One CO2 molecule in normal-density amorphous SiO2 generated by bond switching (closest guest–host pair C···O at 2.38 Å, in one cell's bottleneck, bounded by a ring of 7 Si plus 7 O and centred 2.04 Å from the nearest atom of the glass without the guest) was studied in r2SCAN on r2SCAN+rVV10 geometries (remark: not checked against measurements; the glass is a bond-switching model), where its gas permeation barrier, taken as the maximum insertion energy along the easiest path through the glass with respect to the free gas equals 1.26 eV and its diffusion activation energy ED (maximum along the most favourable pathway through the glass, measured from the most stable site) equals 1.41 eV.